DFT results

| Crystal | Case | Functional | Remark | Result |
|---|---|---|---|---|
| H₂Se adsorbed on the clean NiSi(010) surface, indexed in the Pnma setting with b shortest | adsorbed without dissociation, 0.89/nm² | vdW-DF2 | not checked against measurements; the thin slab distorts; the surface is metastable, as it has a lower form; at best metastable, as a reacted form is lower in r2SCAN+rVV10 | binding energy to the surface (negative if bound) -0.36 eV |
| AlH3(N(CH3)3) adsorbed on Al/Ni-terminated NiAl(110) precovered with 3.2 CH2CHCH2 per nm² | 0.94 nm² cell | rev-vdW-DF2 | this method missed its lab check on clean surfaces | ΔE_ads (negative for stable adsorption) -1.50 eV; shift in adsorption energy vs. the clean surface (positive if weaker) 0.44 eV |
| ZnEt2 adsorbed on bare bixbyite In2O3(111) | adsorbed without dissociation, 0.56/nm² | HSE06-D3//r²SCAN+rVV10 | not checked against measurements; at best metastable, as a reacted form is lower in r2SCAN+rVV10 | binding energy to the surface (negative if bound) -1.45 eV |
| HBr adsorbed on Ge(100)-(2×1) with one OH and one H per dimer, all OH on the same side of the row | adsorbed without dissociation, 0.78/nm² | RPBE-D3//r²SCAN+rVV10 | not checked against measurements; at best metastable, as a reacted form is lower in r2SCAN+rVV10 | binding energy to the surface (negative if bound) -0.28 eV |
| acetylacetone (enol) adsorbed on dried amorphous SiO2, with strained, exposed Si and 1.4 free OH per nm² | adsorbed without dissociation, 0.69/nm² | RPBE-D3//r²SCAN+rVV10 | the same calculation in r2SCAN+rVV10 missed its lab check; one small patch, and a learned potential made the glass; the surface is metastable, as it has a lower form; at best metastable, as a reacted form is lower in r2SCAN+rVV10 | binding energy to the surface (negative if bound) -1.44 eV |
| SiMe3Cl adsorbed on hydroxylated monoclinic HfO2(001), with 7.6 bridging OH per nm² | coverage 0.95 per nm², intact | RPA+rSE@PBEsol//r²SCAN+rVV10 | not checked against measurements; at best metastable, as a reacted form is lower in r2SCAN+rVV10 | binding energy to the surface (negative if bound) -0.63 eV |
| RuO₄/freestanding 1L-MoS₂ with V_S in the top S plane at a concentration of 1 per 16 sites of that plane | adsorbed without dissociation, 0.72/nm² | HSE06-D3//r²SCAN+rVV10 | not checked against measurements; at best metastable, as a reacted form is lower in r2SCAN+rVV10 | binding energy to the surface (negative if bound) -0.61 eV |
| clean alpha-phase Al₂O₃(0001) substrate after Cl₂ adsorption | adsorbed without dissociation, 0.73/nm² | RPBE-D3//r²SCAN+rVV10 | not checked against measurements; at best metastable, as a reacted form is lower in r2SCAN+rVV10 | binding energy to the surface (negative if bound) -0.59 eV |
| Si(OEt)4 adsorbed on Si(111), with one CH3 on each top Si atom | adsorbed without dissociation, 0.87/nm² | HSE06-D3//r²SCAN+rVV10 | not checked against measurements | binding energy to the surface (negative if bound) -0.62 eV |
| atomic Cl adsorbed on AlN(10-10), with one OH on each top Al and one H on each top N | coverage 1.08 per nm² | r²SCAN+rVV10 | not checked against measurements; the surface is metastable, as it has a lower form | binding energy to the surface (negative if bound) -0.85 eV; adsorption energy relative to ½ Cl₂ 0.46 eV |
| HexSH adsorbed on bare α-MoO3(010) | adsorbed without dissociation, 0.77/nm² | RPBE-D3//r²SCAN+rVV10 | not checked against measurements; the gap nearly closes, so it's sensitive to the cell and method | binding energy to the surface (negative if bound) -0.51 eV |
| HF on O/Ru(0001) at an O precoverage of 11.8 atoms/nm² | 1.02 nm² surface supercell | rev-vdW-DF2 | this method missed its lab check on clean surfaces | ΔE_ads (negative for stable adsorption) -0.20 eV; shift in adsorption energy vs. the clean surface (positive if weaker) 0.02 eV |